DFT results

| crystal | symmetry | system | functional | result |
|---|---|---|---|---|
| TaB2 | P6/mmm | Ge migration by the interstitial mechanism | r2SCAN | magnetic moment of Ge (in the lowest state) 0 μB; relaxation volume (in the lowest state) 23.5 Å³; shortest Ge-B distance (in the lowest state) 1.97 Å |
| ZrB2 | P6/mmm | Ge diffusing interstitially | r2SCAN | magnetic moment of Ge (in the lowest state) 0 μB; relaxation volume (in the lowest state) 23.8 Å³; shortest Ge-B distance (in the lowest state) 2.05 Å; shortest Ge-Zr distance (in the lowest state) 2.63 Å |